DFT results

When the niobium iron antimonide Nb6FeSb2 (P-62m) is calculated with MACE-MPA-0 (machine-learned potential), the Hill-averaged shear modulus GH is 49.72 GPa, the isotropic Young's modulus in the Voigt–Reuss–Hill (VRH) scheme is 136.7 GPa, the elastic constant C11 is 258.1 GPa, the elastic constant C12 is 177.0 GPa, the elastic constant C13 is 145.8 GPa and the elastic constant C33 is 210.8 GPa.
When the lanthanum zirconium sulfide La2Zr2S7 (Fd-3m) is calculated with PBEsol, the Hill-averaged shear modulus GH is 31.79 GPa, the isotropic Young's modulus in the Voigt–Reuss–Hill (VRH) scheme is 84.27 GPa, the elastic constant C11 is 127.8 GPa, the elastic constant C12 is 56.68 GPa and the elastic constant C44 is 29.50 GPa.
When ordered In0.5Al0.5P0.5Sb0.5 (P-4m2) is calculated with PET-MAD-S 1.6 (machine-learned potential), the Hill-averaged shear modulus GH is 29.03 GPa, the isotropic Young's modulus in the Voigt–Reuss–Hill (VRH) scheme is 74.60 GPa, the elastic constant C11 is 101.1 GPa, the elastic constant C12 is 27.35 GPa, the elastic constant C13 is 44.75 GPa and the elastic constant C33 is 84.33 GPa.
When CrVO4-type gallium(III) phosphate (Cmcm) is calculated with SevenNet-l3i5+D3(BJ) (machine-learned potential), the Hill-averaged shear modulus GH is 73.11 GPa, the isotropic Young's modulus in the Voigt–Reuss–Hill (VRH) scheme is 179.5 GPa, the Poisson's ratio νH in the Hill approximation is 0.227, the polycrystalline P-wave velocity is 6.893 km/s, the polycrystalline transverse sound velocity is 4.094 km/s and the Debye characteristic temperature from elastic data is 617.4 K.
We ran MACE-MPA-0 (machine-learned potential) on the Ni-Cu-Al compound NiCu6Al (P4/mmm) and found that its Hill-averaged shear modulus GH is 54.11 GPa, its isotropic Young's modulus in the Voigt–Reuss–Hill (VRH) scheme is 143.2 GPa, its elastic constant C11 is 170.1 GPa, its elastic constant C12 is 113.2 GPa, its elastic constant C13 is 121.0 GPa and its elastic constant C33 is 166.2 GPa.
We ran MACE-MPA-0 (machine-learned potential) on ordered Sr0.5Ca0.5Pb2O5 (P1) and found that its Hill-averaged shear modulus GH is 33.07 GPa, its isotropic Young's modulus in the Voigt–Reuss–Hill (VRH) scheme is 88.43 GPa, its Poisson's ratio νH in the Hill approximation is 0.337, its polycrystalline P-wave velocity is 4.271 km/s, its polycrystalline transverse sound velocity is 2.118 km/s and its Debye characteristic temperature from elastic data is 282.5 K.
When the chromium gallium nitride Cr3GaN (Cmcm) (lattice fixed to that of Ti3GaN) is calculated with MACE-MPA-0 (machine-learned potential), the Hill-averaged shear modulus GH is 44.28 GPa, the isotropic Young's modulus in the Voigt–Reuss–Hill (VRH) scheme is 104.2 GPa, the Poisson's ratio νH in the Hill approximation is 0.177, the polycrystalline P-wave velocity is 4.423 km/s, the polycrystalline transverse sound velocity is 2.772 km/s and the Debye characteristic temperature from elastic data is 378.8 K.
We ran SevenNet-l3i5 (machine-learned potential) on Ba2Cu2CoO2Se2 (I4/mmm) and found that its Hill-averaged shear modulus GH is 24.42 GPa, its isotropic Young's modulus in the Voigt–Reuss–Hill (VRH) scheme is 64.80 GPa, its elastic constant C11 is 96.08 GPa, its elastic constant C12 is 46.59 GPa, its elastic constant C13 is 48.99 GPa and its elastic constant C33 is 81.39 GPa.
When the Pd-Au-In compound PdAu2In6 (C2/m) (ordered C2/m structure) is calculated with PET-OMat-S (machine-learned potential), the Hill-averaged shear modulus GH is 23.05 GPa, the isotropic Young's modulus in the Voigt–Reuss–Hill (VRH) scheme is 61.02 GPa, the highest Gamma-point phonon wavenumber of the calculated cell is 153.7 cm^-1, the relative energy E_rel (reference: Immm ordering) is 1.306 meV per atom, the Poisson's ratio νH in the Hill approximation is 0.324 and the polycrystalline P-wave velocity is 3.111 km/s.
When VCoGe (P4/nmm) is calculated with PET-OMat-S (machine-learned potential), the Hill-averaged shear modulus GH is 53.59 GPa, the isotropic Young's modulus in the Voigt–Reuss–Hill (VRH) scheme is 142.0 GPa, the elastic constant C11 is 206.3 GPa, the elastic constant C12 is 109.9 GPa, the elastic constant C13 is 88.67 GPa and the elastic constant C33 is 230.8 GPa.
We ran PET-OMat-S (machine-learned potential) on the Cr-Pd compound CrPd12 (Im-3) (remark: not the ground state) and found that its Hill-averaged shear modulus GH is 47.12 GPa, its isotropic Young's modulus in the Voigt–Reuss–Hill (VRH) scheme is 129.2 GPa, its elastic constant C11 is 245.6 GPa, its elastic constant C12 is 126.4 GPa, its elastic constant C44 is 40.23 GPa and its Poisson's ratio νH in the Hill approximation is 0.370.
When the Mo-Al compound Mo5Al2 (R-3m) is calculated with EAM (force field), the Hill-averaged shear modulus GH is 69.34 GPa, the isotropic Young's modulus in the Voigt–Reuss–Hill (VRH) scheme is 182.0 GPa, the elastic constant C11 is 259.9 GPa, the elastic constant C12 is 118.4 GPa, the elastic constant C13 is 110.8 GPa and the elastic constant C33 is 255.8 GPa.
When FeCo3Ni3 (R3m) is calculated with EAM (force field), the Hill-averaged shear modulus GH is 65.51 GPa, the isotropic Young's modulus in the Voigt–Reuss–Hill (VRH) scheme is 174.1 GPa, the elastic constant C11 is 292.1 GPa, the elastic constant C12 is 123.0 GPa, the elastic constant C13 is 94.52 GPa and the elastic constant C33 is 313.8 GPa.
When Hf4AuGeC2 (P-6m2) is calculated with PET-OMat-S (machine-learned potential), the Hill-averaged shear modulus GH is 77.54 GPa, the isotropic Young's modulus in the Voigt–Reuss–Hill (VRH) scheme is 198.6 GPa, the elastic constant C11 is 252.7 GPa, the elastic constant C12 is 93.10 GPa, the elastic constant C13 is 103.8 GPa and the elastic constant C33 is 251.6 GPa.
When the barium lead arsenide BaPbAs (P21/m) is calculated with PET-MAD-S 1.6 (machine-learned potential), the Hill-averaged shear modulus GH is 15.85 GPa, the isotropic Young's modulus in the Voigt–Reuss–Hill (VRH) scheme is 40.77 GPa, the Poisson's ratio νH in the Hill approximation is 0.286, the polycrystalline P-wave velocity is 2.803 km/s, the polycrystalline transverse sound velocity is 1.534 km/s and the Debye characteristic temperature from elastic data is 156.5 K.
When the Ru-Rh-Co compound Ru3RhCo3 (R3m) is calculated with MACE-MPA-0 (machine-learned potential), the Hill-averaged shear modulus GH is 141.3 GPa, the isotropic Young's modulus in the Voigt–Reuss–Hill (VRH) scheme is 357.6 GPa, the elastic constant C11 is 490.0 GPa, the elastic constant C12 is 180.4 GPa, the elastic constant C13 is 127.7 GPa and the elastic constant C33 is 446.0 GPa.
We ran optPBE-vdW on In5AlP3Sb3 (P3m1) and found that its Hill-averaged shear modulus GH is 22.86 GPa, its isotropic Young's modulus in the Voigt–Reuss–Hill (VRH) scheme is 58.76 GPa, its elastic constant C11 is 79.35 GPa, its elastic constant C12 is 31.08 GPa, its elastic constant C13 is 24.72 GPa and its elastic constant C33 is 90.74 GPa.
We ran PET-OMat-S (machine-learned potential) on the Mn-Fe-Co-Pt compound MnFe8Co3Pt4 (P4mm) and found that its Hill-averaged shear modulus GH is 71.52 GPa, its isotropic Young's modulus in the Voigt–Reuss–Hill (VRH) scheme is 191.0 GPa, its elastic constant C11 is 274.7 GPa, its elastic constant C12 is 130.3 GPa, its elastic constant C13 is 170.4 GPa and its elastic constant C33 is 248.4 GPa.
When the Sc-Zr-Bi compound ScZrBi (I4/mmm) is calculated with MACE-MPA-0 (machine-learned potential), the Hill-averaged shear modulus GH is 29.05 GPa, the isotropic Young's modulus in the Voigt–Reuss–Hill (VRH) scheme is 76.90 GPa, the elastic constant C11 is 99.47 GPa, the elastic constant C12 is 64.29 GPa, the elastic constant C13 is 53.57 GPa and the elastic constant C33 is 112.9 GPa.
We ran PBEsol on delafossite silver aluminium oxide (R-3m) and found that its Hill-averaged shear modulus GH is 63.93 GPa, its isotropic Young's modulus in the Voigt–Reuss–Hill (VRH) scheme is 170.6 GPa, its elastic constant C11 is 302.9 GPa, its elastic constant C12 is 86.46 GPa and its elastic constant C13 is 73.47 GPa.
When the Sc-Zr-Ni compound Sc4ZrNi5 (P4/mmm) is calculated with MACE-MPA-0 (machine-learned potential), the Hill-averaged shear modulus GH is 42.61 GPa, the isotropic Young's modulus in the Voigt–Reuss–Hill (VRH) scheme is 113.0 GPa, the elastic constant C11 is 170.8 GPa, the elastic constant C12 is 71.86 GPa, the elastic constant C13 is 77.32 GPa and the elastic constant C33 is 179.3 GPa.
When the Ru-Pt compound Ru7Pt (Fmm2) is calculated with PET-MAD-S 1.6 (machine-learned potential), the Hill-averaged shear modulus GH is 139.3 GPa, the isotropic Young's modulus in the Voigt–Reuss–Hill (VRH) scheme is 356.3 GPa, the Poisson's ratio νH in the Hill approximation is 0.279, the polycrystalline P-wave velocity is 5.765 km/s, the polycrystalline transverse sound velocity is 3.194 km/s and the Debye characteristic temperature from elastic data is 442.5 K.
We ran PBEsol on Li9NTe3 (Pm-3m) and found that its Hill-averaged shear modulus GH is 27.76 GPa, its isotropic Young's modulus in the Voigt–Reuss–Hill (VRH) scheme is 66.55 GPa, its elastic constant C11 is 67.82 GPa, its elastic constant C12 is 21.32 GPa and its elastic constant C44 is 31.24 GPa.
We ran r2SCAN on the Ti-Pt-Pb compound TiPtPb (F-43m) and found that its Hill-averaged shear modulus GH is 47.09 GPa, its isotropic Young's modulus in the Voigt–Reuss–Hill (VRH) scheme is 126.6 GPa, its elastic constant C11 is 189.1 GPa, its elastic constant C12 is 108.9 GPa, its elastic constant C44 is 52.41 GPa and its Poisson's ratio νH in the Hill approximation is 0.344.
We ran PET-OMat-S (machine-learned potential) on Mn4Pd4Pt5 (I4/m) and found that its Hill-averaged shear modulus GH is 57.06 GPa, its isotropic Young's modulus in the Voigt–Reuss–Hill (VRH) scheme is 152.9 GPa, its elastic constant C11 is 208.0 GPa, its elastic constant C12 is 133.3 GPa, its elastic constant C13 is 135.5 GPa and its elastic constant C33 is 208.7 GPa.
When the gallium palladium telluride GaPd6Te (P4/mmm) is calculated with PET-OMat-S (machine-learned potential), the Hill-averaged shear modulus GH is 27.56 GPa, the isotropic Young's modulus in the Voigt–Reuss–Hill (VRH) scheme is 77.20 GPa, the elastic constant C11 is 156.0 GPa, the elastic constant C12 is 120.5 GPa, the elastic constant C13 is 113.2 GPa and the elastic constant C33 is 157.8 GPa.
When the hafnium titanium carbide HfTi2C4 (Immm) is calculated with MACE-MPA-0 (machine-learned potential), the Hill-averaged shear modulus GH is 124.7 GPa, the isotropic Young's modulus in the Voigt–Reuss–Hill (VRH) scheme is 326.6 GPa, the Poisson's ratio νH in the Hill approximation is 0.310, the polycrystalline P-wave velocity is 7.477 km/s, the polycrystalline transverse sound velocity is 3.925 km/s and the Debye characteristic temperature from elastic data is 618.2 K.
When K2PdH6 (Fm-3m) is calculated with r2SCAN, the Hill-averaged shear modulus GH is 9.69 GPa, the isotropic Young's modulus in the Voigt–Reuss–Hill (VRH) scheme is 24.48 GPa, the elastic constant C11 is 29.55 GPa, the elastic constant C12 is 11.04 GPa and the elastic constant C44 is 9.99 GPa.
We ran MACE-MPA-0 (machine-learned potential) on the Mn-Co-Ni compound MnCoNi14 (Amm2) and found that its Hill-averaged shear modulus GH is 90.17 GPa, its isotropic Young's modulus in the Voigt–Reuss–Hill (VRH) scheme is 234.9 GPa, its Poisson's ratio νH in the Hill approximation is 0.302, its polycrystalline P-wave velocity is 6.011 km/s, its polycrystalline transverse sound velocity is 3.199 km/s and its Debye characteristic temperature from elastic data is 478.2 K.
We ran PET-OMat-S (machine-learned potential) on the Cr-Ni compound Cr3Ni5 (Cmmm) and found that its Hill-averaged shear modulus GH is 95.23 GPa, its isotropic Young's modulus in the Voigt–Reuss–Hill (VRH) scheme is 239.3 GPa, its Poisson's ratio νH in the Hill approximation is 0.257, its polycrystalline P-wave velocity is 5.903 km/s, its polycrystalline transverse sound velocity is 3.377 km/s and its Debye characteristic temperature from elastic data is 499.7 K.
When Co2RhNi2Al5 (P4mm) is calculated with SevenNet-l3i5 (machine-learned potential), the Hill-averaged shear modulus GH is 56.92 GPa, the isotropic Young's modulus in the Voigt–Reuss–Hill (VRH) scheme is 154.0 GPa, the elastic constant C11 is 227.7 GPa, the elastic constant C12 is 158.4 GPa, the elastic constant C13 is 151.0 GPa and the elastic constant C33 is 202.1 GPa.
We ran PET-OMAD-S (machine-learned potential) on In4BP2As3 (R3m) and found that its Hill-averaged shear modulus GH is 26.06 GPa, its isotropic Young's modulus in the Voigt–Reuss–Hill (VRH) scheme is 68.86 GPa, its elastic constant C11 is 94.21 GPa, its elastic constant C12 is 47.00 GPa, its elastic constant C13 is 41.40 GPa and its elastic constant C33 is 133.5 GPa.